DFT results

* Ge1 O5 Sn1 Sr1 (C2/c, no. 15): r²SCAN highest phonon frequency ω_max 844 cm⁻¹, frequency of the highest longitudinal optical (LO) mode at the Γ point 840 cm⁻¹, centroid of the phonon DOS 363 cm⁻¹, TD derived from the average phonon frequency 697 K, largest phonon band gap 110 cm⁻¹, zero-point energy correction 67.6 meV per atom
* Cs2 H12 N6 Sn1 (P-3, no. 147): r2SCAN+rVV10 highest phonon frequency ω_max 3514 cm⁻¹, centroid of the phonon DOS 1073 cm⁻¹, TD derived from the average phonon frequency 2059 K, largest phonon band gap 1835 cm⁻¹, zero-point energy correction 199.6 meV per atom, cv at 298 K 0.580 J g⁻¹ K⁻¹
* Al5 C3 N1 (P63mc, no. 186): r2SCAN with spin–orbit coupling (remark: The undoped crystal's own electrons and holes change the coefficient by 10 μV/K or more up to 10¹⁸ per cm³ at 900 K, and the second set's often at heavier doping and lower temperature too. Those values hang on the gap, and on giving electrons and holes the same relaxation time. r2SCAN usually makes a gap too narrow. HSE06 gives these bands a gap of 1.62 eV) intrinsic Seebeck coefficient at 600 K -690 μV K⁻¹, intrinsic Seebeck coefficient at 900 K -460 μV K⁻¹
* Ga4 S7 Sn1 (Pc, no. 7): r²SCAN mean on-site interatomic force constant (IFC) for Ga 186 N/m, mean on-site interatomic force constant (IFC) for Sn 76 N/m, mean on-site interatomic force constant (IFC) for S 146 N/m